First-principles data

[r2SCAN meta-GGA] Sr2Bi3 in Immm: electronic density of states near the Fermi level (within about 0.2 eV) = 0.431 states/eV per atom, Hill shear modulus = 18.39 GPa, Young's modulus (Voigt–Reuss–Hill average) = 47.43 GPa, ν (Hill average) = 0.289, v_L (polycrystal) = 2.885 km/s, polycrystalline transverse sound velocity = 1.570 km/s
[BEEF-vdW] ScNb2Si in P4/mmm: electronic density of states near the Fermi level (within about 0.2 eV) = 0.844 states/eV per atom
[optB86b-vdW] CrB-type NbB in Cmcm, (010) plane strained biaxially by +1.5%: electronic density of states near the Fermi level (within about 0.2 eV) = 0.236 states/eV per atom, mean Fermi velocity ⟨v_F⟩ = 5.740 10⁵ m/s, strain energy = 9.496 meV atom⁻¹, mean biaxial stress (tension positive) = 8.742 GPa
[DFT-LDA] Pt2Ge in I4/mmm, lattice parameters set to Pt2Si values: electronic density of states near the Fermi level (within about 0.2 eV) = 0.256 states/eV per atom, mean Fermi velocity ⟨v_F⟩ = 10.22 10⁵ m/s
[r²SCAN+rVV10+SOC] HfZr3P4 in Pm-3m: electronic density of states near the Fermi level (within about 0.2 eV) = 0.395 states/eV per atom
[r2SCAN meta-GGA] GaAlNAs in P-4m2, lattice parameters set to GaAlNP values: electronic density of states near the Fermi level (within about 0.2 eV) = 0.102 states/eV per atom
[r2SCAN meta-GGA] NbTiC2 in P4/mmm, lattice parameters set to ZrTiC2 values: electronic density of states near the Fermi level (within about 0.2 eV) = 0.337 states/eV per atom, mean Fermi velocity ⟨v_F⟩ = 6.209 10⁵ m/s, ħω_p (directional average) = 5.686 eV, in-plane Drude plasma frequency = 5.620 eV, Drude ħω_p (c-axis component) = 5.817 eV, orientationally averaged ρλ figure of merit = 10.24 10⁻¹⁶ Ω m²
[mBEEF] Pb2GeSn in Pmm2, pressure: 1.5 GPa: electronic density of states near the Fermi level (within about 0.2 eV) = 0.221 states/eV per atom